DFT results

* InCu2BaSe4 [I-42m, tetragonal]: r2SCAN+rVV10 ε″ (interband, 3 eV) 6.8, ε″ (interband, 5 eV) 7.6
* Zr5TaRu6 [Immm]: r²SCAN Zr 4d partial density of states at the Fermi level per eV per Zr atom 0.29, Ta 5d partial density of states at the Fermi level per eV per Ta atom 0.39, Ru 4d partial density of states at the Fermi level per eV per Ru atom 0.42
* SnGa4Zn [P6/mmm, hexagonal]: r²SCAN small-sphere absorption in water over the 400–700 nm range 3.2 μm²/μm³, small-sphere absorption in water over the 700–1350 nm range 0.77 μm²/μm³
* PuKI6 [R-3, rhombohedral]: r2SCAN+rVV10 NN Pu–I separation 2.94 Å, NN K–I separation 3.49 Å